DFT results

Crystal	Symmetry	Case	Functional	Remark	Result
ZrSnS2Se2	P2/m	substitutional chlorine on the selenium site (Cl_Se), 12.5% Cl-doped, at a (100) biaxial strain of +3% (ordered structure's axes)	DFT-LDA	-	density of states within about 0.4 eV of the Fermi level 0.233 states/eV per atom
rock-salt AlAs	Fm-3m	neutral arsenic vacancy defect (Vac_As), 54-atom cell, Al-rich growth conditions	DFT-LDA	doubtful: it includes the strain energy of another functional's geometry	formation energy 0.61 eV
GeSi3O8	C2	Ga substituting for Si (site 1 of 2), 1 in 12	optB88-vdW	-	net spin moment of the cell 1 μB; largest spin moment on one atom 0.192 μB
Zr2TiSe6	-	ultrathin sheet	RPBE	-	ionization potential 5.44 eV